DFT results

orthorhombic BaMg2S2Se [Immm, no. 71], -1.5% uniaxial strain parallel to [001] by DFT-r2SCAN → strain energy per atom 1.516 meV atom⁻¹, uniaxial stress (+ tensile, − compressive) -1.353 GPa
tetragonal Cl2FRb [P4/mmm, no. 123] by DFT (LDA) → formation energy -1.6 eV atom⁻¹
Cd2Fe3Si [R-3m] by DFT-PBEsol → magnetic moment 1.0 μ_B/atom
trigonal ClMgO6Tl [P312, no. 149] by MACE-MPA-0 (machine-learned potential) → volume 12 Å3/atom
monoclinic Ag4OS5 [C2, no. 5] by DFT-PBEsol (remark: doubtful: the cell and its end members may not have kept one structure) → formation energy referenced to the Fdd2 phases of Ag2O3 and Ag2S3 18.84 meV atom⁻¹
orthorhombic AuCu2Sn [Amm2, no. 38] by DFT-PBEsol → ΘD (elastic) 190.7 K
Si2Te [Cmcm], at 8 GPa by DFT (LDA) (remark: without LO-TO splitting) → highest-frequency Γ mode without LO–TO splitting 546 1/cm
rhombohedral Pb4SnTe5 [R-3m, no. 166], biaxially strained by -2% in the (0001) plane by HSEsol → calculated direct gap Eg,dir 0.806 eV; vs lab value: Pb0.8Sn0.2Te (alloy, Fm-3m): band gap = 0.21 eV (300 K, p-type, electrolyte contact, near-surface region, capacitance-voltage extrapolation)